Calculated properties

Formula & Symmetry & System & Theory & Result \\
\hline
ZrTiMoSi6 & P2, #3 & - & DFT-PBEsol & DOS near EF (about ±0.2 eV) 0.269 states/eV per atom \\
Pd2In3 & P-3m1, #164 & - & DFT-PBE & DOS near EF (about ±0.2 eV) 0.285 states/eV per atom \\
CrTaTe4 & Cmmm & - & DFT-PBEsol & DOS near EF (about ±0.2 eV) 0.591 states/eV per atom; spin polarization ratio near the Fermi energy 23.19 %; largest atomic spin magnetic moment 2.588 μ_B \\
HfCo & Pm-3m, #221 & at the lattice parameters of TiCo & DFT-PBE & DOS near EF (about ±0.2 eV) 0.972 states/eV per atom; largest atomic spin magnetic moment 0.000 μ_B; unscreened plasma energy averaged over polarisation directions 6.904 eV; bulk resistivity × MFP, directional mean 5.392 10⁻¹⁶ Ω m² \\